Calculated properties

When a tantalum-on-molybdenum substitution in A15 SnMo₃ (Pm3̄n) (on 1 of 24 sublattice sites) is calculated with r²SCAN, the density of states within about 0.4 eV of the Fermi level is 0.544 states/eV per atom.

When a (010) slab of TiCoScSi₂ (C2/m) (thickness t = 5.8 Å) is calculated with r²SCAN, the density of states within about 0.2 eV of the Fermi level is 0.894 states/eV per atom.

We ran r²SCAN on a (010) slab of K₂CsBr₃ (Immm) (thickness t = 10.3 Å) and found that its ionization potential is 6.07 eV.

When a platinum-on-nickel substitution in NiCo₃ (P6₃/mmc) (on 1 of 6 sublattice sites) is calculated with GGA-PBEsol, the lattice constant a is 4.955 Å, the lattice constant c is 3.998 Å, the mean distance from the doped site to its 12 nearest neighbours is 2.516 Å and the change in volume per atom is 2.307 %.

We ran r²SCAN on a neutral missing cadmium atom (site 3 of 3) in Cd₃Pb₄S₇ (Cm) (42-atom cell, chemical potentials of the pure elements) and found that its formation energy is 2.62 eV.

We ran HSE on a tellurium-on-antimony substitution in ordered GaP₀.₇₅Sb₀.₂₅ (Amm2) (on 1 of 4 sublattice sites) and found that its calculated widest gap near the Fermi level is 0.937 eV and its calculated gap between filled and empty levels is 0.000 eV.

When Al₃GaBAs₅ (R3m) is calculated with r²SCAN, the volume is 21.1 Å³ per atom.

When a neutral La vacancy (site 4 of 5) in La12AgAl3 (P4/mmm) (32-atom cell) is calculated with r2SCAN+rVV10+SOC, the density of states within about 0.4 eV of the Fermi level is 1.154 states/eV per atom.

When InGa3AsSb3 (Cm) is calculated with HISS, the density of states within about 0.4 eV of the Fermi level is 0.338 states/eV per atom.

When InBiS₃ (Pnma) is calculated with SG4, the mean electron effective mass is 0.41 electron masses.

When Bi substituting for Sb (4-fold site) in Ba3Mg2Cu2Sb4 (P-3m1) (1 in 16) is calculated with DD-RSH-CAM, the calculated widest gap near the Fermi level is 0.707 eV and the calculated gap between filled and empty levels is 0.707 eV.

We ran r2SCAN+SOC on a gallium-on-zinc substitution in Zn₂LaBaSi₂ (P3̄m1) (on 1 of 8 sublattice sites) and found that its density of states within about 0.4 eV of the Fermi level is 0.456 states/eV per atom.